When AuBi3CoCu (space group P-3m1, no. 164) (ε_biax = -1.6% in the (11-20) plane) is calculated with r2SCAN meta-GGA, the lattice constant a is 4.307 Å, the c-axis length is 15.81 Å, the density ρ is 12.17 g/cm^3, the nearest-neighbor distance averaged over all atoms is 2.659 Å, the minimum first-shell coordination distance d_min of Co is 2.501 Å and the maximum first-shell Co–neighbour separation r_max is 2.778 Å.
We ran BEEF-vdW on Au2BeSe3SiTe (space group P1, no. 1) (remark: doubtful: it includes the strain energy of another functional's geometry) and found that its ΔHf is -0.17 eV/atom.
We ran r2SCAN meta-GGA on Nb7Ni (space group R-3m) (-0.5% uniaxial strain along [11-20]) and found that its theoretical Eg is 0.00 eV.
We ran DFT (PBEsol) on Cd2S2Se3TeZn4 (space group Cm, no. 8) (+2% uniaxial deformation along [001]) and found that its CBM effective mass is 0.09 m₀.